rSCAN gives monoclinic NiNb₇Si₈ (Pm) a N(E) within ~0.4 eV of EF of 0.439 states/eV per atom.

PBE predicts that monoclinic Ni₇PdGe₇Si (Pm) (biaxial ε∥ = -1.6%, (001) plane) has a N(E) within ~0.4 eV of EF of 0.358 states/eV per atom, a strain energy per atom of 5.291 meV atom⁻¹ and a mean in-plane stress σ∥ (positive = tensile) of -3.601 GPa.

PBEsol gives trigonal CoIrRu (P3m1) (at a pressure of 6 GPa) a N(E) within ~0.4 eV of EF of 1.183 states/eV per atom and a max. atomic spin moment ms of 1.263 μB.

revPBE gives orthorhombic InVLu (Fmm2) a N(E) within ~0.4 eV of EF of 0.622 states/eV per atom and a max. atomic spin moment ms of 2.353 μB.

PBE gives orthorhombic W₃TaSi₈ (Pmmm) (biaxial ε∥ = +2%, (001) plane) a N(E) within ~0.4 eV of EF of 0.221 states/eV per atom, a strain energy per atom of 15.52 meV atom⁻¹ and a mean in-plane stress σ∥ (positive = tensile) of 8.601 GPa.

WC predicts that rhombohedral NiCo₃Si₈ (R3̄m) has a N(E) within ~0.4 eV of EF of 0.278 states/eV per atom.

LDA predicts that trigonal ordered ZrPtS₀.₅Se₃.₅ (P3m1) (in the unit cell of Ti₂Pt₂SSe₇) has a N(E) within ~0.4 eV of EF of 0.201 states/eV per atom.

PW91 predicts that monoclinic Al₂Co (C2/c) (in the unit cell of CoIn₂) (remark: doubtful) has a N(E) within ~0.4 eV of EF of 0.744 states/eV per atom.

PBEsol predicts that triclinic Sc₂OSeTe (P1) has a N(E) within ~0.4 eV of EF of 0.146 states/eV per atom and an energy per atom referenced to the R3m atomic arrangement of 5.366 meV atom⁻¹.

PBEsol gives cubic tungsten disulfide (Pa3̄) (at a pressure of 3 GPa) a N(E) within ~0.4 eV of EF of 1.003 states/eV per atom.

r²SCAN gives tetragonal Al₇NiPt₂Ru₄ (P4mm) (uniaxial [110] strain of +2.4%, laterally clamped) a N(E) within ~0.4 eV of EF of 0.428 states/eV per atom, a strain energy per atom of 8.312 meV atom⁻¹ and a longitudinal stress in uniaxial tension (+) or compression (−) of 8.202 GPa.

LDA predicts that ZrMoSi4 (P2) (+1.6% uniaxial strain along [001], other dimensions held) has a N(E) within ~0.4 eV of EF of 0.303 states/eV per atom, a strain energy per atom of 3.401 meV atom⁻¹ and a longitudinal stress in uniaxial tension (+) or compression (−) of 4.696 GPa.

PBE+D3(BJ) gives SbB2As3 (P-3m1) a N(E) within ~0.4 eV of EF of 0.311 states/eV per atom.

revTPSS predicts that tetragonal NbZrN₂ (P4/mmm) has a N(E) within ~0.4 eV of EF of 0.417 states/eV per atom.

LDA predicts that monoclinic Ti₃CN₂ (C2/m) (C2/m-ordered) has a N(E) within ~0.4 eV of EF of 0.348 states/eV per atom.

r²SCAN predicts that WMoS3O (Imma) has a N(E) within ~0.4 eV of EF of 0.599 states/eV per atom.

PBE gives orthorhombic Si₈CGe₇ (Amm2) (-1% [100] uniaxial strain) a N(E) within ~0.4 eV of EF of 0.060 states/eV per atom.

PBE gives orthorhombic Ti₂WHfO₈ (Cmm2) a N(E) within ~0.4 eV of EF of 0.383 states/eV per atom, a spin polarization near the Fermi level of 44.65 % and a max. atomic spin moment ms of 0.399 μB.

PBE predicts that IrCu3Al8 (C222) (+3% biaxial strain in the (001) plane) has a N(E) within ~0.4 eV of EF of 0.425 states/eV per atom and a mean in-plane stress σ∥ (positive = tensile) of 4.596 GPa.

r²SCAN predicts that monoclinic TaTiSi₂ (Pm) (at a pressure of 5 GPa) has a N(E) within ~0.4 eV of EF of 0.481 states/eV per atom.

PBE gives CuFe4AlSe8 (F-43m) (on the lattice of CuCo4AlSe8) a N(E) within ~0.4 eV of EF of 0.812 states/eV per atom, a spin polarization near the Fermi level of -60.96 % and a max. atomic spin moment ms of 0.980 μB.

revTPSS gives trigonal Co₉WTaTi (P3m1) a N(E) within ~0.4 eV of EF of 0.927 states/eV per atom.

MS2 gives WTiO4 (Pmn21) (+1% biaxial strain in the (001) plane) a N(E) within ~0.4 eV of EF of 0.393 states/eV per atom.

LDA predicts that orthorhombic Ru₃WO₈ (Pmmm) (under biaxial strain of +1% in the (001) plane, other dimensions fixed) has a N(E) within ~0.4 eV of EF of 0.715 states/eV per atom, a strain energy per atom of 5.017 meV atom⁻¹ and a mean in-plane stress σ∥ (positive = tensile) of 7.344 GPa.

r²SCAN predicts that tetragonal RuTi₂La₃O₉ (P4/mmm) (at a pressure of 16 GPa) has a N(E) within ~0.4 eV of EF of 0.313 states/eV per atom.

PBE+D3(BJ) predicts that NbPBr (P-6m2) (-1% biaxial strain in the (0001) plane) has a N(E) within ~0.4 eV of EF of 0.655 states/eV per atom, a strain energy per atom of 2.176 meV atom⁻¹ and a mean in-plane stress σ∥ (positive = tensile) of -1.743 GPa.

LDA predicts that orthorhombic NbHf₂TiO₈ (Cmm2) ([001], [100] shear strain component = +3%) (remark: doubtful) has a N(E) within ~0.4 eV of EF of 0.352 states/eV per atom and a spin polarization near the Fermi level of 35.36 %.

r²SCAN predicts that rhombohedral NbTaCN (R3̄m) (R3̄m-type order, 12% pairs of dissimilar atoms) has a N(E) within ~0.4 eV of EF of 0.285 states/eV per atom.

revTPSS predicts that TaV4Si3 (I4/mcm) has a N(E) within ~0.4 eV of EF of 0.732 states/eV per atom.

PBEsol gives monoclinic HfTiCN (Pm) (uniaxial [001] strain of +1.6%, laterally clamped) a N(E) within ~0.4 eV of EF of 0.299 states/eV per atom, a strain energy per atom of 4.284 meV atom⁻¹ and a longitudinal stress in uniaxial tension (+) or compression (−) of 8.034 GPa.

PBEsol predicts that LuCo4P2 (P42/mnm) has a N(E) within ~0.4 eV of EF of 0.982 states/eV per atom, a Voigt–Reuss–Hill shear modulus of 112.0 GPa, an isotropic Young's modulus in the Voigt–Reuss–Hill (VRH) scheme of 287.9 GPa, an elastic modulus C11 of 324.9 GPa, an elastic modulus C12 of 171.8 GPa and an elastic modulus C13 of 161.1 GPa.

LAK predicts that hexagonal Nb₂TaVN₄ (P6̄m2) (P6̄m2-type order, 9% pairs of dissimilar atoms) has a N(E) within ~0.4 eV of EF of 0.109 states/eV per atom.